DFT results

GGA-PBEsol gives rutile TiO2 with 1 Zr for Ti in 8 formula units (stress-free, space group C2/m, the ideal rutile cell's axes a ≤ b, single domain at 0 K and fixed strain) (remark: the same calculation in r2SCAN+rVV10 missed its lab check; undoped rutile TiO2 comes out much too soft) a smallest eigenvalue of the static dielectric tensor of 152, a middle principal value of the diagonalised static permittivity tensor of 233 and a largest principal zero-frequency dielectric constant of 330.

LDA gives perovskite SrTiO3 with 1 Ca for Ti and 1 O vacancy in 8 formula units (lowest arrangement found, stress-free, space group P1, pseudocubic axes a ≤ b ≤ c, single domain at 0 K and fixed strain) (remark: the same calculation in r2SCAN+rVV10 missed its lab check; a very soft mode makes the permittivity uncertain along one axis; the cell is polar, so this may be a frozen ferroelectric's response; omits the quantum motion that keeps real SrTiO3 non-polar) a smallest eigenvalue of the static dielectric tensor of 58.3, a middle principal value of the diagonalised static permittivity tensor of 104 and a largest principal zero-frequency dielectric constant of 133.